amorphous multicomponent oxide with In, Ga and Zn cations in a mole ratio of 3:2:1, O atom (neighbours Zn at 2.00 Å (which has 4 O), In at 2.08 Å (5 O), In at 2.23 Å (6 O), In at 2.27 Å (6 O)), pristine, quenched model 7, 1 eV broadening, energies calibrated against the measured ZnO peak; r²SCAN with half a core hole (remark: such values missed their lab check; a learned potential made the glass); onset of the O K-edge absorption (where the cross-section reaches 0.25 Mb): 531.68 eV; centroid of the O K-edge absorption (over 528 to 548 eV): 538.40 eV; peak energy of the O K-edge absorption (1st of 4 peaks): 533.4 eV; peak energy of the O K-edge absorption (2nd of 4 peaks): 537.6 eV; peak energy of the O K-edge absorption (3rd of 4 peaks): 539.5 eV; peak energy of the O K-edge absorption (4th of 4 peaks): 543.0 eV